Calculated properties

VNiSb (F-43m) | r2SCAN+rVV10 | mass per unit volume: 7.70 g/cm^3 | energy above the lowest-energy combination of other phases: 55 meV per atom | cohesive energy of the solid: 4.44 eV per atom | DOS(EF): 0.57 per eV per atom